crystal & symmetry & functional & remark & average band velocity magnitude at E$_{F}$ [10⁵ m/s] \\
\hline
InBi & P63/mmc & GGA-PBEsol & doubtful & 8.189 \\